Q: What does B3LYP-D4/C-PCM give for the third transition state in the aqueous cleavage of the Si-O bond of Si(OSiH3)(OH)2-OSiH3 (a cluster model of SiO2) by H3PO4 with H3O⁺ (3 further explicit waters, etchant at 1 mol/L, its parts already together, associative path; at this point: Si-O breaks)?
A: The length of the Si–O bond to the leaving group is 2.393 Å and the magnitude of the unstable-mode frequency is 67 cm-1.

Q: What does B3LYP-D4/C-PCM give for the intermediate in the aqueous cleavage of the Si-O bond of Si(OH)3-OSiH3 (a cluster model of SiO2) by water (1 further explicit water, in pure water, associative path; at this point: adduct)?
A: The length of the Si–O bond to the leaving group is 1.728 Å.

Task: estimate the B3LYP-D4/C-PCM result for the first transition state in the aqueous cleavage of the Si-O bond of Si(C2H5)(OH)2-OSiH3 (a cluster model of a low-k film or a silane's monolayer) by water (3 further explicit waters, in pure water, associative path; at this point: Si-O forms and 2 H transfers).
Answer: length of the Si–O bond to the leaving group 1.773 Å, magnitude of the unstable-mode frequency 700 cm-1, Si···O distance for the bond being formed 1.849 Å and bond angle between the attacking and departing groups 173 degrees

Task: estimate the B3LYP-D4/C-PCM result for the third transition state in the aqueous cleavage of the Si-O bond of Si(CH3)(OH)2-OSi(OH)3 (a cluster model of a low-k organosilicate) by HF with H3O⁺ (3 further explicit waters, etchant at 1 mol/L, its parts already together, associative path; at this point: H transfer).
Answer: length of the Si–O bond to the leaving group 2.007 Å and magnitude of the unstable-mode frequency 515 cm-1

Task: estimate the B3LYP-D4/C-PCM result for the first transition state in the aqueous cleavage of the Si-O bond of Si(OH)3-OH by HF2⁻ with NH4⁺ (3 further explicit waters, etchant at 1 mol/L, its parts already together, associative path; at this point: Si-F forms and H transfer).
Answer: length of the Si–O bond to the leaving group 1.657 Å, magnitude of the unstable-mode frequency 194 cm-1, Si···F distance for the bond being formed 2.232 Å and bond angle between the attacking and departing groups 81 degrees

Task: estimate the B3LYP-D4/C-PCM result for the first transition state in the aqueous cleavage of the Si-O bond of SiF3-OSi(OH)3 (a cluster model of SiO2) by HO2⁻ (keeping its O-O bond) (3 further explicit waters, etchant at 1 mol/L, associative path; at this point: Si-O forms).
Answer: length of the Si–O bond to the leaving group 1.590 Å, magnitude of the unstable-mode frequency 135 cm-1, Si···O distance for the bond being formed 2.218 Å and bond angle between the attacking and departing groups 89 degrees

Q: What does ωB97X-D3(BJ) give for an intermediate of the gas-phase reaction Hf(CH3O)(MeCp)2(CH3) + Si(NH2)4 → Hf(MeCp)2(CH3)(NH2) + Si(NH2)3(OCH3) (singlet, with both the old and the new bonds; second reactant: a molecular model of an amino group; surface modeled: silicon nitride)?
A: The Si–O distance (bond formed in the reaction) is 1.93 Å and the Si-O Mayer bond order (bond formed by the reaction) is 0.49.

Task: estimate the B3LYP-D4/C-PCM result for the 1st TS of Si-O scission in SiO2 wet etching (etchant H2SO4, water solvent, cluster model Si(OSiH3)2(OH)-OSiH3) (3 further explicit waters, etchant at 1 mol/L, its parts already together, associative path; at this point: Si-O forms and H transfer).
Answer: length of the Si–O bond to the leaving group 1.794 Å, magnitude of the unstable-mode frequency 512 cm-1, Si···O distance for the bond being formed 1.974 Å and bond angle between the attacking and departing groups 176 degrees

Task: estimate the B3LYP-D4/C-PCM result for the first-formed intermediate in the aqueous reaction of HF with the SiO2 model cluster Si(OSiH3)2(OH)-OSiH3 that cleaves the silicon–oxygen bond (3 further explicit waters, etchant at 1 mol/L, associative path; at this point: adduct).
Answer: length of the Si–O bond to the leaving group 1.766 Å, new Si–F bond length 1.756 Å and angle between the newly bound group and the leaving group at the reaction center 178 degrees

Task: estimate the B3LYP-D4/C-PCM result for the second transition structure along the aqueous pathway for H3O⁺-assisted Si–O scission by HF in SiO2 modeled as a Si(OSiH3)2(OH)-OSiH3 cluster (3 further explicit waters, etchant at 1 mol/L, its parts already together, associative path; at this point: H transfer).
Answer: length of the Si–O bond to the leaving group 1.818 Å and magnitude of the unstable-mode frequency 504 cm-1

Q: What does B3LYP-D4/C-PCM give for the first transition state in the aqueous cleavage of the Si-O bond of SiH2(OH)-OSiH3 (a cluster model of hydrogen silsesquioxane) by F⁻ (3 further explicit waters, etchant at 1 mol/L, associative path; at this point: Si-F forms)?
A: The length of the Si–O bond to the leaving group is 1.679 Å, the magnitude of the unstable-mode frequency is 73 cm-1, the Si···F distance for the bond being formed is 2.436 Å and the bond angle between the attacking and departing groups is 175 degrees.

Q: What does B3LYP-D4/C-PCM give for the transition state in the aqueous cleavage of the Si-O bond of Si(CH3)3-OSi(CH3)3 by water (3 further explicit waters, in pure water, direct path with no adduct; at this point: Si-O forms, Si-O breaks and 4 H transfers)?
A: The length of the Si–O bond to the leaving group is 1.910 Å, the magnitude of the unstable-mode frequency is 254 cm-1, the Si···O distance for the bond being formed is 1.915 Å and the bond angle between the attacking and departing groups is 169 degrees.